DFT results

transition-state theory on rev-vdW-DF2//r2SCAN+rVV10 predicts that the reaction Ru(dmpd)2 → C14H21Ru* + H* (by C-H scission; Ru(dmpd)2 = bis(2,4-dimethylpentadienyl)ruthenium) at a full inhibitor layer of butanethiol (bound by BuSH → C4H9S* + ½ H2; 6.1 per nm²) on bare Cu(111) (1.48 nm² cell, gas at 10 Pa) (remark: not checked against measurements; a surface atom is drawn up, over an unknown barrier; from a constrained structure, not a true saddle; the final products' energy is unknown; with estimated vibrations) has a lg(r_net / s⁻¹) per site, competing pathways excluded, T = 150 °C of -54.6, a lg(r_net / s⁻¹) per site, competing pathways excluded, T = 250 °C of -44.3 and a lg(r_net / s⁻¹) per site, competing pathways excluded, T = 350 °C of -37.3.